DFT results

When Sn_Al in Al2Ga2Rh3 [R-3m, #166] (1 in every 8 substituted) is calculated with r2SCAN+SOC, the density of states within about 0.4 eV of the Fermi level is 0.387 states/eV per atom.
We ran optB86b-vdW on Zn_Mn in AsFeMn [F-43m, #216] (1 in every 8 substituted) (remark: doubtful) and found that its density of states within about 0.4 eV of the Fermi level is 0.891 states/eV per atom, its spin polarisation near the Fermi level is 72.05 %, its net spin moment of the cell is 11.02 μB and its largest spin moment on one atom is 2.790 μB.
We ran SCAN+rVV10 on a (0001)-oriented surface of Al4Rh3 [R-3m, #166] (film thickness 20.2 Å) and found that its work function is 4.7 eV.
We ran DFT (PBEsol) on Sn_Si^{0} in Ge2Se8SiSn [P-4, #81] (48 atoms per supercell) and found that its theoretical widest gap near the Fermi level is 1.362 eV and its theoretical gap between filled and empty levels is 1.362 eV.
We ran DFT (PBEsol) on AgFe2Pd8 [C2/m, #12] and found that its lattice constant a is 13.79 Å, its lattice constant b is 3.875 Å, its lattice constant c is 6.162 Å, its density is 11.27 g/cm³, its mean distance to the nearest neighbour is 2.632 Å and its β of the conventional cell is 106.5 °.
When AsGa4N2P [Pmm2, #25] is calculated with rVV10, the theoretical gap between filled and empty levels is 0.000 eV.
When a sheet of CrGe2F6 [P-1] (2 layers) is calculated with LDA+U, the electron effective mass is 1.26 m_e.
We ran DFT (PBEsol) on AuNi8Pd15Zn8 [F-43m, #216] and found that its density of states within about 0.4 eV of the Fermi level is 1.254 states/eV per atom, its spin polarisation near the Fermi level is -37.09 % and its largest spin moment on one atom is 0.408 μB.
We ran vdW-DF3-opt1 on Rh_Ag^{0} in AgGa2Rh2 [P4/mbm, #127] (pure-element reservoirs, 30-atom supercell) (remark: doubtful: it includes the strain energy of another functional's geometry) and found that its formation energy is 0.2 eV.
When Ag3Cu5Pd [Imm2, #44] is calculated with r2SCAN meta-GGA, the volume is 14 Å³/atom.
When a (101)-oriented surface of As2PdY [P4/nmm, #129] (film thickness 11.1 Å) is calculated with HSE06 hybrid DFT (remark: doubtful: it includes the strain energy of another functional's geometry), the surface energy is 0.8 J/m2.
When Ag6BaInSr [P3m1, #156] is calculated with r2SCAN+SOC, the volume is 24 Å³/atom.
When Hf3S2SeTe3 [Cm] is calculated with r2SCAN+D3(BJ), the lattice constant a is 14.93 Å, the lattice constant b is 3.811 Å and the lattice constant c is 9.151 Å.
We ran r2SCAN meta-GGA on W_Nb (site 2 of 2) in C7Nb2Si3Ti2 [Cm, #8] (1 in every 6 substituted) and found that its substitution energy is 1.0 eV.
We ran DFT (PBEsol) on P substituting for O (5-fold site) in YVO3 [Pnma] (1 in 24) and found that its density of states within about 0.4 eV of the Fermi level is 0.461 states/eV per atom, its spin polarisation near the Fermi level is 93.63 %, its net spin moment of the cell is 15 μB and its largest spin moment on one atom is 1.561 μB.
We ran HSE06 hybrid DFT on a (110)-oriented surface of Cd3HgS4 [Pmn2_1, #31] (film thickness 10.8 Å) and found that its theoretical smallest direct gap is 2.340 eV.